Simulation summary

Compound & Case & Method & Remark & Gibbs free energy of the second intermediate (bond intact, new non-water ligand on the metal) relative to the separated reactants at 25 °C [kJ/mol] \\
\hline
cleavage of Hf-O in Hf(OH)$_3$-OTi(OH)$_3$ (cluster model for doped/mixed HfO$_2$) by HF, in water & extra explicit waters: 3, etchant: 1 M, path: new group binds to the metal first & LC-ωPBE-D3(BJ)/SMD//B3LYP-D4 & this method missed its lab check; includes the metal's uptake of water; the metal may hold too few waters; forms with a further bridge, which can be much lower, were left out & -83.8 \\